Computed values

With PBE, we obtain for a sheet of PtS2 a mean in-plane Young's modulus of the sheet of 81.59 N/m.
Calculations on a sheet of WS2 with r2SCAN yield a mean in-plane Young's modulus of the sheet of 148.1 N/m.
With r2SCAN+SOC, we obtain for a sheet of GaTe a mean in-plane Young's modulus of the sheet of 62.70 N/m.
With MACE-MPA-0 (machine-learned potential), we obtain for a nanosheet of tin(IV) oxide a mean in-plane Young's modulus of the sheet of 109.7 N/m.
Calculations on a sheet of GeS with PET-OMAD-S (machine-learned potential) yield a mean in-plane Young's modulus of the sheet of 31.57 N/m.
Calculations on a nanosheet of W2Se3Te with PET-OMat-S (machine-learned potential) yield a mean in-plane Young's modulus of the sheet of 97.50 N/m.
Calculations on a nanosheet of boron monoarsenide with PET-MAD-S 1.6+D3(BJ) (machine-learned potential) yield a mean in-plane Young's modulus of the sheet of 120.9 N/m.
With vdW-DF, we obtain for a nanosheet of MoSeTe a mean in-plane Young's modulus of the sheet of 81.23 N/m.
Calculations on a nanosheet of hafnium(IV) sulfide with SevenNet-l3i5 (machine-learned potential) yield a mean in-plane Young's modulus of the sheet of 68.30 N/m.
With LDA, we obtain for a sheet of GaSe a mean in-plane Young's modulus of the sheet of 75.94 N/m.
Calculations on a nanosheet of boron nitride with r2SCAN+D3(BJ) yield a mean in-plane Young's modulus of the sheet of 290.5 N/m.